Computed values

[r2SCAN+rVV10] porous organosilicate glass (SiCOH) with two methyl groups to three Si (modelled as Si27C18O45H54), reaction Si-CH3 + NH3 → Si-NH2 + CH4 of one molecule with one Si-CH3 bond, at one 1.84 Å bond picked as typical, with the attacked Si bonded to 3 O and 1 C, and the leaving C to 3 H and 1 Si at angles of 111°, 111° and 112° to the bond, with the molecule beside it, before it reacts (remark: the glass is a bond-switching model): Bader charge on Si at the site of attack = 3.16 e, Bader charge on the leaving C atom = -0.76 e, q_Bader(N of the molecule) = -1.18 e, net atomic charge of the transferred H from Bader analysis = 0.42 e
[r2SCAN+rVV10] amorphous SiCN:H dielectric whose H atomic fraction is 39% (represented by Si36N22C28H54), reaction Si-N + CH3OH → Si-OCH3 + H-N of one molecule with one Si-N bond, at one 1.75 Å bond picked for a low transition state, with the attacked Si bonded to 1 H and 3 N, and the leaving N to 3 Si at angles of 113° and 122° to the bond, in the product (remark: the glass is a bond-switching model): Bader charge on Si at the site of attack = 3.03 e, Bader charge on the leaving N atom = -2.00 e, q_Bader(O of the molecule) = -1.40 e, net atomic charge of the transferred H from Bader analysis = 0.44 e
[r2SCAN+rVV10] amorphous SiO2, reaction Si-O + CH3OH → Si-OCH3 + H-O of one molecule with one Si-O bond, at one 1.63 Å bond picked as typical, with the attacked Si bonded to 4 O, and the leaving O to 2 Si at an angle of 126° to the bond, before the molecule comes (remark: a learned potential made the glass): Bader charge on Si at the site of attack = 3.26 e, Bader charge on the leaving O atom = -1.63 e
[r2SCAN+rVV10] hydrogenated amorphous silicon carbide (SiC:H) with 42% H (modelled as Si40C44H60), reaction Si-H + HCl → Si-Cl + H2 of one molecule with one Si-H bond, at one 1.51 Å bond picked as typical, with the attacked Si bonded to 1 H and 3 C, and the leaving H to 1 Si, at the transition state (remark: the glass is a bond-switching model): Bader charge on Si at the site of attack = 2.68 e, Bader charge on the leaving H atom = -0.19 e, q_Bader(Cl of the molecule) = -0.71 e, net atomic charge of the transferred H from Bader analysis = 0.13 e